## diffusion of the pair of substitutional Si and a vacancy on Ta sites along the (10-13) twin boundary in WC-type TaN
DFT-PBEsol results
remark: not checked against measurements; not relaxed in its magnetic state
segregation energy from the same defect in bulk TaN (negative if bound): -3.41 eV